DFT results

* 1T-HfSe2 (space group P-3m1): DFT-LDA calculated energy of the lowest unoccupied state relative to the highest occupied state 0.099 eV